compound & case & functional & remark & result \\
\hline
amorphous Si3N4 with 4.3 NH2 and 4.3 NH per nm² & reaction N-[C2H6ClSi]* + HfCl4 → N-HfCl3* + [C2H6ClSi]Cl at a full inhibitor layer of dichlorodimethylsilane (bound by SiMe2Cl2 + H* → SiC2H6Cl* + HCl; 2.6 per nm²), less one molecule per cell,, 1.16 nm² cell & HSE06-D3(BJ)//r2SCAN+rVV10 & not checked against measurements; its edge-sharing tetrahedra may be unusually reactive; one patch of a glass that a learned potential made; the slab has a lower form & energy of the separated products relative to the separated reactants 0.34 eV \\
clean Si(001)-2×1 & reaction SiH3Cl(g) → SiH2Cl* + H* (dissociative adsorption) at neighbouring atoms of two dimers in one row (bare Si and bare Si), 2.36 nm² cell & RPBE//r2SCAN+rVV10 & not checked against measurements; the path was followed in a higher electronic state & reaction energy relative to the separated reactants -1.34 eV \\
reaction Ni(tmeda)Cl2* + H* → Ni(tmeda)Cl* + HCl* on Si-terminated NiSi2(111) & tmeda: tetramethylethylenediamine & r2SCAN+rVV10//rev-vdW-DF2 & this method puts whole depositions too far uphill & Δ_rE for separately adsorbed species 0.04 eV \\
Ru(0001) with 4.0 Cl/nm² on the terrace & etch step *RuCl3 + *Cl → RuCl4(g) (the Ru is an adatom, and takes Cl from the terrace), lateral cell area of 1.01 nm² & r2SCAN+rVV10 & not checked against measurements; a structure isn't fully relaxed; the open-shell product is less sure & energy change of reaction through to fully separated products 6.14 eV; reaction energy of the product desorption step 6.40 eV; product desorption energy, starting from its lowest-energy adsorption mode found 6.48 eV \\
elementary step CCCCC* + * → CCC* + C2* on Si-terminated NbSi2(10-12) & - & rev-vdW-DF2 & not checked against measurements; the surface itself rearranges & Δ_rE for separately adsorbed species -0.31 eV \\
clean Mo(110) & reaction MoCl5 → MoCl4* + Cl* at a full inhibitor layer of butylphosphonic acid (bound by BuPO3H2 → PC4H10O3* + ½ H2; 5.9 per nm²), less one molecule per cell,, lateral cell area: 1.54 nm² & rev-vdW-DF2//r2SCAN+rVV10 & not checked against measurements; a product has no bond to the surface, and might desorb; the inhibitors move aside, over an unknown barrier; the reference layer relaxed to a lower form & energy change of reaction from isolated reactants to adsorbed products -1.47 eV \\
Ir(PF3)3* → Ir(PF3)2* + PF3* on Si-terminated IrSi(011) (b < a < c) & - & optB88-vdW//rev-vdW-DF2 & this method puts whole depositions too far uphill & Δ_rE for separately adsorbed species -0.54 eV \\
MoOCl4* + Si* → MoOCl3* + SiCl* on Si-terminated tetragonal MoSi2(112) & - & RPBE//rev-vdW-DF2 & this method puts whole depositions too far uphill; the surface itself rearranges & Δ_rE for separately adsorbed species -0.47 eV \\
amorphous Ta2O5 with 4.7 OH/nm² & reaction Mo(PhEt)2 → Mo(PhEt)* + PhEt (Mo(PhEt)2 = bis(ethylbenzene)molybdenum), lateral cell area: 1.27 nm² & rev-vdW-DF2//r2SCAN+rVV10 & not checked against measurements; one patch of a glass that a learned potential made; the slab has a lower form & energy of the separated products relative to the separated reactants 0.21 eV \\
the reaction CH3OH* → CH3* + OH* on Rh(111) precovered with 6.0 CO per nm² & 1.01 nm² cell & r2SCAN+rVV10//rev-vdW-DF2 & not checked against measurements; the slab's lower magnetic state isn't used & Δ_rE for separately adsorbed species 0.08 eV \\
methylated amorphous SiO2 (a model of SiOCH), with 2.8 Si-CH3 and 1.4 OH per nm² & reaction [C4H9O3P]H* + Ru(EtCp)(dmpd) → [C4H9O3P]Ru(EtCp)* + Hdmpd (Ru(EtCp)(dmpd) = (2,4-dimethylpentadienyl)(ethylcyclopentadienyl)ruthenium) at a full inhibitor layer of butylphosphonic acid (bound by BuPO3H2 + OH* → PC4H10O3* + H2O; 0.7 per nm²), 1.45 nm² cell & HSE06-D3(BJ)//r2SCAN+rVV10 & not checked against measurements; one patch of a glass that a learned potential made; the slab may have a lower form & energy change of reaction from isolated reactants to adsorbed products -0.22 eV; energy of the separated products relative to the separated reactants 0.60 eV \\
C2H4(ads) → CH2CH(ads) + H(ads) on Si-terminated TaSi2(10-12) & - & RPBE//rev-vdW-DF2 & not checked against measurements & Δ_rE for separately adsorbed species -0.03 eV \\
surface reaction CO* → C* + O* over the Si-terminated (111) plane of CoSi2 & - & optB88-vdW//rev-vdW-DF2 & not checked against measurements; the surface itself rearranges & Δ_rE for separately adsorbed species 1.40 eV \\
amorphous SiN:H containing 20 at.% hydrogen (modeled as Si44N62H26) & reaction Si-H + H2O → Si-OH + H2 of one molecule with one Si-H bond, lowest among the bonds of this kind examined & r2SCAN on r2SCAN+rVV10 geometries & the same calculation in r2SCAN+rVV10 missed its lab check on reaction energies; the glass is a bond-switching model & energy change on reaction (starting from the free gas and the empty glass, by-product lost to the gas phase, negative if energetically favoured) -1.35 eV \\
the reaction AlClI3* → AlClI2* + I* on Al/Ir-terminated IrAl(110) & - & r2SCAN+rVV10//rev-vdW-DF2 & this method puts whole depositions too far uphill; a bond is so stretched that an adsorbate may be little more than its pieces & Δ_rE for separately adsorbed species -0.56 eV \\
surface reaction Hf(NH2)I(ads) → Hf(HI)(NH)(ads) on HfN(100) with Hf/N termination & - & RPBE//rev-vdW-DF2 & this method puts whole depositions too far uphill; the program warned about an electronic state & Δ_rE for separately adsorbed species 2.21 eV \\
the reaction CCHCHCHCC* → CHCHCHC* + C2* on Si-terminated tetragonal WSi2(112) & - & r2SCAN+rVV10//rev-vdW-DF2 & not checked against measurements & Δ_rE for separately adsorbed species 0.79 eV \\
fragmentation of surface-bound Ti(CH2)Cl3 into surface-bound TiCl3 and CH2 on the Si-terminated (021) plane of C49-type TiSi2 (a shortest, b longest) & - & RPBE//rev-vdW-DF2 & this method puts whole depositions too far uphill; the surface itself rearranges & Δ_rE for separately adsorbed species -0.02 eV \\
PtCl(CO)* → PtCl* + CO* on Si-terminated PtSi(011) (b < a < c) & - & rev-vdW-DF2 & this method puts whole depositions too far uphill & Δ_rE for separately adsorbed species 1.05 eV \\
the reaction CH3CH(CH3)CH3* → CH3CH(CH2)CH3* + H* on Al/Co-terminated CoAl(110) & - & r2SCAN+rVV10//rev-vdW-DF2 & not checked against measurements; the slab's lower magnetic state isn't used & Δ_rE for separately adsorbed species -0.36 eV \\
borophosphosilicate glass with three B and two P to 14 Si (modelled as Si28B6P4O75) & reaction B-O + H2O → B-OH + H-O of one molecule with one B-O bond, at one 1.35 Å bond picked as typical, with the attacked B bonded to 3 O, and the leaving O to 1 B and 1 Si at an angle of 142° to the bond & rev-vdW-DF2 on r2SCAN+rVV10 geometries & the same calculation in r2SCAN+rVV10 missed its lab check on reaction energies; the glass is a bond-switching model & ΔE_r with respect to the isolated gas molecule and the empty glass host (exothermic if < 0) -0.17 eV \\
the reaction CH3CH(CH3)NCHCNC(CH2)CH2* → CH3CH(CH2)NCHCNC(CH2)CH2* + H* on Ni(111) & - & optB88-vdW//rev-vdW-DF2 & not checked against measurements & Δ_rE for separately adsorbed species 0.26 eV \\
amorphous Al2O3 with 7.2 OH per nm² & reaction O-H* + MoOF4 → O-MoOF3* + HF at a full inhibitor layer of aniline (bound by aniline + OH* → C6H6N* + H2O; 4.5 per nm²), 1.11 nm² cell & HSE06-D3(BJ)//r2SCAN+rVV10 & not checked against measurements; includes a rearrangement of the surface; one patch of a glass that a learned potential made; other bonds change too; the slab has a lower form & energy of the separated products relative to the separated reactants -0.27 eV \\
the reaction Al(N(CH3)3)* → Al* + N(CH3)3* on Ir(111) & - & optB88-vdW//rev-vdW-DF2 & this method puts whole depositions too far uphill & Δ_rE for separately adsorbed species 0.44 eV \\